Formula; Case; Functional; Remark; Result
gaseous Ge(Me-amd)2; name: bis(N,N'-dimethylacetamidinato)germanium; G0W0@ωB97X-D3(BJ)//ωB97X-D3(BJ); -; "BE of occupied level 1 (levels counted from the highest, degeneracies grouped) 7.3 eV; BE of occupied level 2 (levels counted from the highest, degeneracies grouped) 7.6 eV; BE of occupied level 3 (levels counted from the highest, degeneracies grouped) 9.8 eV; BE of occupied level 4 (levels counted from the highest, degeneracies grouped) 10.8 eV; BE of occupied level 5 (levels counted from the highest, degeneracies grouped) 11.6 eV; BE of occupied level 6 (levels counted from the highest, degeneracies grouped) 13.1 eV"
Si(110)–SiO2 interface; "Si atom (bonded to 1 O at 1.62 Å and 3 Si at 2.32 to 2.34 Å; bonded to the added O; 3.2 Å into the Si from the interface) at interstitial O (charge 0; 2.0 Å into the Si from the interface) in a stack"; HSE; one small model of the interface; Si IAO charge (ground state) 0.57 e
clean (110) surface of rutile-phase TiO2 following HBr adsorption to a coverage of 7.8 molecules/nm²; 1.15 nm² cell; rev-vdW-DF2//r²SCAN+rVV10; "a rebuilt layer, which a real surface needn't reach; sensitive to the slab's thickness"; ΔE_vac vs. the unmodified surface (referenced to the potential deep in the slab) 1.19 eV
the reaction cyclo[CH(Si)CHCHCHCH]* → (Cp)* + Si* on Ni/Si-terminated NiSi(010) (axes b < a < c); -; RPBE//rev-vdW-DF2; not checked against measurements; ΔE_rxn (species adsorbed separately) -0.43 eV